Calculated properties

CrIr3 in Pm-3m, Ru substituting for Cr, 1 in 8; r2SCAN+rVV10; DOS within ~0.4 eV of E_F 0.687 states/eV per atom; spin polarisation in the vicinity of the Fermi level 30.89 %; highest spin magnetic moment among all atomic sites 2.460 Bohr magnetons
orthorhombic LaScC (lanthanum scandium carbide) in Pmmn, neutral N interstitial defect (N_{i}), relative to the pure elements, supercell of 36 atoms; r2SCAN meta-GGA; energy of formation -2.83 eV
tetragonal SrFe2P4 (strontium iron phosphide) in I4/mmm, neutral antisite P on the Fe sublattice (P_{Fe}), relative to the pure elements, supercell of 28 atoms; r2SCAN meta-GGA; energy of formation 2.66 eV
orthorhombic NaGaBr4 (sodium tetrabromogallate) in Pnma, neutral Br vacancy defect (Vac_{Br}) (site 2 of 3), 24-site supercell; DFT-LDA; net magnetic moment of the simulation cell (spin only) 1 Bohr magnetons; highest spin magnetic moment among all atomic sites 0.245 Bohr magnetons